Computed values

SbSe (#44); HSE06 + SOC; S_a (undoped, 300 K) 88 μV K⁻¹; S_a (undoped, 600 K) 2 μV K⁻¹; S_a (undoped, 900 K) -34 μV K⁻¹; intrinsic Seebeck coefficient along the b axis at 300 K -67 μV K⁻¹; intrinsic Seebeck coefficient along the b axis at 600 K -5 μV K⁻¹; intrinsic Seebeck coefficient along the b axis at 900 K 97 μV K⁻¹
RbAuBr₃ (#12); r²SCAN+rVV10; phonon free energy F_ph(50 K) 14 meV per atom; phonon free energy F_ph(100 K) 3 meV per atom; phonon free energy F_ph(200 K) -33 meV per atom; phonon free energy F_ph(298 K) -82 meV per atom; phonon free energy F_ph(600 K) -274 meV per atom; phonon free energy F_ph(1000 K) -589 meV per atom
CaBi₄O₉ (#13), at 300 K; DFT (r2SCAN); median mean free path of heat-carrying phonons 19 nm; median speed of heat-carrying phonons 2.1 km/s; median relaxation time τ of the heat carriers 8.0 ps
yavapaiite-type BaGe(PO4)2 (C2/m), holes; r²SCAN + SOC; Seebeck coefficient at 300 K and a carrier concentration of 1e+18 cm⁻³ 696 μV K⁻¹; Seebeck coefficient at 300 K and a carrier concentration of 1e+19 cm⁻³ 498 μV K⁻¹; Seebeck coefficient at 300 K and a carrier concentration of 1e+20 cm⁻³ 301 μV K⁻¹; Seebeck coefficient at 300 K and a carrier concentration of 1e+21 cm⁻³ 114 μV K⁻¹
AgCd₂GaSe₄ (#6), conduction electrons; HSE06 + SOC; peak τ-scaled power factor σS²/τ at 300 K under the constraint abs(S) ≥ 100 μV K⁻¹ 1.5 ×10¹⁰ W/(m K² s)
Ag₂HgSiS₄ (#31); DFT (r2SCAN); maximum Pockels coefficient r_max 7.29 pm/V; maximum n³r 135 pm/V; maximum electro-optic figure of merit n³r/ε (ε along the field) 10.5 pm/V
RuGa₂ (#70); DFT (r2SCAN) (remark: without LO-TO splitting); maximum zone-center phonon frequency (no LO-TO splitting) 292 cm-1
SrMg₂P₂ (#164); DFT (r2SCAN); square root of the per-axis mean-square displacement (MSD) of Sr at 298 K 0.090 Å; square root of the per-axis mean-square displacement (MSD) of Mg at 298 K 0.091 Å; square root of the per-axis mean-square displacement (MSD) of P at 298 K 0.082 Å
NdZnAsO (P4/nmm), at 300 K; DFT (r2SCAN); 50% thermal conductivity accumulation frequency 62 cm-1; 90% thermal conductivity accumulation frequency 376 cm-1
Ca₂Bi₂O₂S₃ (#12); r²SCAN + SOC; intrinsic S(900 K) along the σ_max axis -412 μV K⁻¹; undoped Seebeck coefficient along the second-best conducting direction at 900 K 860 μV K⁻¹; Seebeck coefficient α without doping (third most conductive axis, T = 900 K) 837 μV K⁻¹
BaYAgTe3 (Cmcm); r²SCAN + SOC (remark: The undoped crystal's own electrons and holes change the coefficient by 10 μV/K or more up to 10¹⁸ per cm³ at 900 K, and the second set's often at heavier doping and lower temperature too. Those values hang on the gap, and on giving electrons and holes the same relaxation time. r2SCAN usually makes a gap too narrow. HSE06 gives these bands a gap of 1.09 eV); intrinsic thermopower at 600 K 74 μV K⁻¹; intrinsic thermopower at 900 K 26 μV K⁻¹
BaSrPtO₃ (#12); DFT (r2SCAN); max. phonon frequency 722 cm-1; highest Γ-point LO phonon wavenumber 692 cm-1; phonon band center 242 cm-1; equivalent Debye temperature for the first phonon frequency moment 464 K; max. phononic bandgap width 69 cm-1; vibrational energy at 0 K 45.0 meV per atom
Ba2WO5 (Pnma), holes; r²SCAN + SOC (remark: The holes are so heavy that they may hop rather than move in bands, which the calculation assumes); Seebeck coefficient at 900 K and a carrier concentration of 1e+18 cm⁻³ 842 μV K⁻¹; Seebeck coefficient at 900 K and a carrier concentration of 1e+19 cm⁻³ 644 μV K⁻¹; Seebeck coefficient at 900 K and a carrier concentration of 1e+20 cm⁻³ 445 μV K⁻¹; Seebeck coefficient at 900 K and a carrier concentration of 1e+21 cm⁻³ 247 μV K⁻¹
half-Heusler MgCuSb (#216), mobile holes (h⁺); r²SCAN + SOC (remark: The undoped crystal's own electrons and holes change the coefficient by 10 μV/K or more up to 10²¹ per cm³ at 300 K, up to 10²¹ at 600 K and up to 10²¹ at 900 K, and the second set's often at heavier doping and lower temperature too. Those values hang on the overlap, and on giving electrons and holes the same relaxation time. r2SCAN can close a real gap. HSE06 gives these bands no gap); Seebeck coefficient at 600 K and a carrier concentration of 1e+18 cm⁻³ 0 μV K⁻¹; Seebeck coefficient at 600 K and a carrier concentration of 1e+19 cm⁻³ 0 μV K⁻¹; Seebeck coefficient at 600 K and a carrier concentration of 1e+20 cm⁻³ 2 μV K⁻¹; Seebeck coefficient at 600 K and a carrier concentration of 1e+21 cm⁻³ 23 μV K⁻¹
Sm3FeAlS7 (P63), at 300 K; DFT (r2SCAN); a-axis phonon thermal conductivity κ_ph 0.53 W/mK; b-direction phonon thermal conductivity k_ph 0.53 W/mK; lattice thermal conductivity κ_l in the c direction 0.95 W/mK
Cr₃(P₂O₇)₂ (#2); r²SCAN+U; first-neighbor distance r(P–O) 1.48 Å; first-neighbor distance r(Cr–O) 1.94 Å